Calculated properties

Task: estimate the RPBE on r²SCAN+rVV10 geometries result for a shorted capacitor of polar (Pca21) Hf0.5Zr0.5O2 (001) between Ti-ended TiN(111) electrodes (8 cation planes thick, ordered alloy, rock-salt TiN strained to fit the film, abrupt single-domain model, polarization counted from cubic fluorite, with 1/2 N added for each outermost cation at its top interface, polarized toward the top interface) (remark: not checked against measurements; a band edge is near the Fermi level in r2SCAN+rVV10, so carriers may spill into the film).
Answer: electric field in the film perpendicular to the interfaces (positive in the polarisation direction) -2.6 MV/cm

Q: What does LDA on r²SCAN+rVV10 geometries give for a shorted FeCAP made of (001)-oriented Pca21 Hf0.5Zr0.5O2 and W(110) electrodes (8 cation planes thick, ordered alloy, at -2% biaxial strain, bcc W strained to fit the film, abrupt single-domain model, polarization counted from cubic fluorite) (remark: not checked against measurements)?
A: The electric field in the film perpendicular to the interfaces (positive in the polarisation direction) is 1.1 MV/cm.

Task: estimate the LDA on r²SCAN+rVV10 geometries result for a shorted FeCAP made of (001)-oriented Pca21 Hf0.5Zr0.5O2 and Mo(110) electrodes (8 cation planes thick, ordered alloy, at -2% biaxial strain, bcc Mo strained to fit the film, abrupt single-domain model, polarization counted from cubic fluorite) (remark: not checked against measurements).
Answer: electric field in the film perpendicular to the interfaces (positive in the polarisation direction) 0.4 MV/cm

Q: What does TASK on r²SCAN+rVV10 geometries give for a shorted FeCAP made of (111)-oriented Pca21 Hf0.5Zr0.5O2 and Ru(0001) electrodes (6 cation planes thick, ordered alloy, hcp Ru strained to fit the film, abrupt single-domain model, polarization counted from cubic fluorite, with 1 O removed for each outermost cation at its top interface, polarized away from the top interface) (remark: not checked against measurements)?
A: The electric field in the film perpendicular to the interfaces (positive in the polarisation direction) is 3.3 MV/cm.